{"formula": "Cm(OH)3", "sg": "P6_3/m, No. 176", "xc": "HSE06", "calculated smallest direct band-gap energy Eg,dir [eV]": 5.08, "calculated electronic band gap Eg with SOC included [eV]": 4.29}
{"formula": "Li6AtBr5", "sg": "C2/m", "xc": "HSE06", "calculated smallest direct band-gap energy Eg,dir [eV]": 5.07, "calculated electronic band gap Eg with SOC included [eV]": 4.45, "calculated minimum direct band gap with spin-orbit coupling [eV]": 4.47}